First-principles data

Compound & Symmetry & Case & Theory & Remark & Result \\
\hline
YAl2N3 & Cmc21 & (110) surface, 5.0 Å film & HSE06 & - & EA 1.5 eV \\
lutetium nickel germanide (LuNi$_2$Ge$_2$) & I4/mmm, no. 139 & (100) surface plane, 4.0 Å thick film & PBE & - & E$_{vac}$ − E$_F$ 4.5 eV \\
Si$_2$CGe(110) & Pmc2$_1$, no. 26 & 15.1 Å thick film & PBE+D3 & - & ionization potential 4.9 eV \\
WTeMoO$_9$ & P3m1, no. 156 & - & HSEsol & doubtful: it includes the strain energy of another functional's geometry & mixing enthalpy with respect to P$\bar{3}$m1 W$_2$MoO$_9$ and P$\bar{3}$m1 Te$_2$MoO$_9$ -24.14 meV atom⁻¹ \\